Within r²SCAN, trigonal MgAgAu2Al2 (P-3m1) is found to have a calculated electronic band gap Eg with SOC included of 0.00 eV.

La2Pt6SiSb (Pmmn) was studied in r²SCAN, where its Si 3p orbital occupancy per atom equals 2.8, its band center ε_3p − EF of occupied Si states equals -4.41 eV, its Sb 5s orbital occupancy per atom equals 1.5, its band center ε_5s − EF of occupied Sb states equals -10.36 eV, its Sb 5p orbital occupancy per atom equals 3.4 and its band center ε_5p − EF of occupied Sb states equals -4.05 eV.

Within r2SCAN+rVV10, Ba3Au4Sb4 (C2/m) is found to have a bare plasma frequency ωpl of 2.03 eV, a root mean square (RMS) electron velocity on the Fermi surface of 5.03 ×10⁵ m/s, a ρ0 × λ of 67.1 ×10⁻¹⁶ Ω m², an ωp,min of 1.56 eV, a maximum Drude plasma frequency of 2.43 eV and a ρλ product along the best axis of 46.6 ×10⁻¹⁶ Ω m².

Within r²SCAN, tetragonal Ta2Co2In (P4/mbm) is found to have an average partial charge on tantalum by Bader partitioning of 1.08 e, an average partial charge on cobalt by Bader partitioning of -1.03 e and an average partial charge on indium by Bader partitioning of -0.11 e.